Computed values

Al (10-11) (space group R-3m) (12.2 Å slab) was studied in DFT-LDA, where its density of states within about 0.2 eV of the Fermi level equals 0.430 states/eV per atom.
Within r2SCAN meta-GGA, Nb5Pd2 (1 0 0) (space group I4/mmm) (6.6 Å slab) is found to have a density of states within about 0.2 eV of the Fermi level of 1.177 states/eV per atom.
Ni2ZrGe2 (1 0 0) (space group I4/mmm) (3.8 Å slab) was studied in HSE12s, where its density of states within about 0.2 eV of the Fermi level equals 0.449 states/eV per atom.
Within r2SCAN meta-GGA, Heusler ZrNi2In (1 1 0) (space group Fm-3m) (4.4 Å slab) is found to have a density of states within about 0.2 eV of the Fermi level of 1.056 states/eV per atom.
Within r2SCAN meta-GGA, a (11-20)-oriented slab of Sc2SiS (film thickness ~7 Å, {110}-oriented with respect to the parent cubic axes, Ga in place of the outermost Sc) is found to have a density of states within about 0.2 eV of the Fermi level of 0.296 states/eV per atom.
A (110) film of VFeGa (about 10 Å thick, with Al for the outermost Ga) was studied in r2SCAN meta-GGA (remark: doubtful), where its density of states within about 0.2 eV of the Fermi level equals 0.689 states/eV per atom, its spin polarisation near the Fermi level equals 7.37 % and its largest spin moment on one atom equals 2.250 μB.
stage-1 LiC6 (10-10) (11.2 Å slab) was studied in DFT (PBEsol), where its density of states within about 0.2 eV of the Fermi level equals 0.283 states/eV per atom.
MgMnAu2 (space group Fm-3m) was studied in r2SCAN meta-GGA, where its density of states within about 0.2 eV of the Fermi level equals 0.357 states/eV per atom, its mean Fermi velocity equals 10.32 10⁵ m/s, its spin polarisation near the Fermi level equals -26.23 % and its largest spin moment on one atom equals 4.308 μB.
Within r2SCAN meta-GGA, a (100)-oriented slab of V6Mo (parent-cubic {332} orientation, with a thickness of about 9 Å) is found to have a density of states within about 0.2 eV of the Fermi level of 1.281 states/eV per atom.
Within v2-sregTM, Sr2AgGa (1 1 0) (space group P4/mmm) (13.5 Å slab) (remark: doubtful) is found to have a density of states within about 0.2 eV of the Fermi level of 0.839 states/eV per atom.
GdPtSi (space group I41md) was studied in HISS, where its density of states within about 0.2 eV of the Fermi level equals 0.428 states/eV per atom, its spin polarisation near the Fermi level equals 4.65 % and its largest spin moment on one atom equals 7.144 μB.
Within HSE06 hybrid DFT, Co2Cu2Al (space group R-3m) is found to have a density of states within about 0.2 eV of the Fermi level of 0.377 states/eV per atom.